Mo(110) (clean surface), surface Mo atom (bonded to 10 Mo, and to C and F of the adsorbate; level with the adsorbate-free surface's top heavy atom; one of 3 alike) beside reacted hexafluorobutadiene (split into C4F4 (on Mo) and 2 × F (on Mo)), adsorbate coverage of 0.89 per nm²
functional: r2SCAN on r2SCAN+rVV10 geometries
remark: other products may be lower
Bader effective charge of molybdenum in the ground state: 0.47 e
Bader charge on core-ionised Mo, counting the hole's positive charge: 0.03 e
range (max − min) of Mo 3d5/2 shifts over like atoms in the initial-state approximation: 0.08 eV